First-principles data

compound; space group; theory; result
rhombohedral ZnIn2Ga; R3m; DFT (r2SCAN); "average Zn Bader charge -0.11 e; average In Bader charge 0.17 e; average Ga Bader charge -0.22 e"
monoclinic Ni3Co3Te2O16; Cm; r2SCAN+U; "average Ni Bader charge 1.51 e; average Co Bader charge 1.55 e; average Te Bader charge 3.36 e; average O Bader charge -0.99 e"
tetragonal ordered RuGa0.2Al0.8; P4/mmm; DFT (r2SCAN); "average Ru Bader charge -1.76 e; average Ga Bader charge 0.52 e; average Al Bader charge 2.07 e"
tetragonal Mn7PtN2; P4/mmm; DFT (r2SCAN); "average Mn Bader charge 0.69 e; average Pt Bader charge -1.55 e; average N Bader charge -1.65 e"
rhombohedral BaPt2Cu; R3m; DFT (r2SCAN); "average Ba Bader charge 1.34 e; average Pt Bader charge -0.70 e; average Cu Bader charge 0.06 e"
La2Co3RhAs4; P-4m2; DFT (r2SCAN); "average La Bader charge 1.55 e; average Co Bader charge -0.05 e; average Rh Bader charge -0.52 e; average As Bader charge -0.61 e"
trigonal Li2Ca3Al; P-3m1; DFT (r2SCAN); "average Ca Bader charge 1.16 e; average Al Bader charge -3.49 e"
AuIn2S; R-3m; DFT (r2SCAN); "average Au Bader charge -0.79 e; average In Bader charge 0.93 e; average S Bader charge -1.07 e"
TlIn2NpBr6; R3; r2SCAN+U; "average Tl Bader charge 0.72 e; average In Bader charge 0.75 e; average Np Bader charge 1.99 e; average Br Bader charge -0.70 e"
triclinic KCu2CrCl8; P-1; r2SCAN+U+rVV10; "average K Bader charge 0.89 e; average Cu Bader charge 1.01 e; average Cr Bader charge 1.66 e; average Cl Bader charge -0.57 e"
ScHfSnC; P-3m1; DFT (r2SCAN); "average Sc Bader charge 1.63 e; average Hf Bader charge 1.66 e; average Sn Bader charge -1.02 e; average C Bader charge -2.27 e"
tetragonal Sr2MgPt3Sn4; P-4m2; DFT (r2SCAN); "average Sr Bader charge 1.42 e; average Mg Bader charge 1.51 e; average Pt Bader charge -1.45 e; average Sn Bader charge 0.00 e"